Calculated properties

| compound | symmetry | case | functional | remark | mean electron effective mass [m_e] |
|---|---|---|---|---|---|
| trigermanium tetranitride | I-43d | - | GLLB-SC | - | 0.23 |
| Cd₅S₄Se | Cm | - | GLLB-SC | - | 0.15 |
| potassium lutetium tetrafluoride | R-3m | - | PBEsol | - | 0.52 |
| Sn3ZnO4 | R3m | - | LDA | - | 0.68 |
| Tl₅RbCl₅Br | Pmmm | biaxially strained by -2.4% in the (001) plane | GLLB-SC | - | 0.42 |
| BaSnTi₂O₆ | Imm2 | - | r2SCAN | - | 0.94 |
| La₂BiF₂Cl | P4mm | - | PBE | doubtful: the gap is so narrow that the bands may be inverted | 0.18 |
| TaSbO₅ | Amm2 | - | LDA+U | - | 0.45 |
| Sn₂ScTaO₆ | Fm-3m | at a pressure of 20 GPa | r2SCAN | - | 0.25 |
| Ga₅PAs₄ | R3m | biaxially strained by +1% in the (0001) plane | r2SCAN | - | 0.07 |
| cubic barium dichloride | - | - | GLLB-SC | doubtful | 0.90 |
| GeSc2Sb2Te7 | P3m1 | - | LDA | doubtful: the gap is so narrow that the bands may be inverted | 2.39 |